According to r²SCAN and r²SCAN+rVV10, InAlSnF6 in Cm (remark: signs depend on the cell's orientation) has an ions' part of the Pockels coefficient (r62) of -6.44 pm/V, an ions' part of the Pockels coefficient (r13) of 4.86 pm/V, an ions' part of the Pockels coefficient (r11) of -3.21 pm/V, an ions' part of the Pockels coefficient (r42) of -3.85 pm/V, an ions' part of the Pockels coefficient (r23) of -2.15 pm/V and an ions' part of the Pockels coefficient (r33) of 1.07 pm/V.

According to r2SCAN, NaHg2O2I in P6222 has a mean static permittivity of 9.5, a mean polar phonon of 21 meV and a mean phonon of 25 meV.

According to r²SCAN+U, quadruple perovskite YMn3Al4O12 has a rms displacement along one axis at 0 K (Y) of 0.037 Å, a rms displacement along one axis at 0 K (Mn) of 0.039 Å, a rms displacement along one axis at 0 K (Al) of 0.041 Å and a rms displacement along one axis at 0 K (O) of 0.050 Å.

At the r2SCAN level, enargite Cu3AsS4 (T = 300 K) shows a lattice thermal conductivity (a) of 4.6 W/(m K), a lattice thermal conductivity (b) of 4.3 W/(m K) and a lattice thermal conductivity (c) of 5.2 W/(m K). Experiment gives it a thermal conductivity of 3.02 W/(m K) (enargite).